First-principles data

Within PET-MAD-S 1.6 (machine-learned potential), orthorhombic PtAgCuAl (space group Pmmm, no. 47) (+2% biaxial strain in (001), no Poisson relaxation) is found to have a strain energy of 11.67 meV/atom and an average of the two in-plane principal stresses (tension taken as positive) of 6.176 GPa.
monoclinic TaTiN₂ (space group Cm, no. 8) (Imm2 configuration, 62% heteroatomic pairs) was studied in PBE, where its unit-cell edge length a equals 5.854 Å, its unit-cell parameter b equals 11.20 Å, its length of lattice vector c equals 2.929 Å, its crystallographic density Dx equals 10.26 g/cc and its mean nearest-neighbour distance equals 2.171 Å.
Within PW91, HfSnO4 (space group Cmmm) is found to have an energy difference ΔE with respect to the P4̄m2 phase of -53.69 meV/atom.
Within rev-vdW-DF2, tetragonal CuSn₃O₄ (space group P4mm, no. 99) is found to have an average volume per atom of 17 Å³/atom.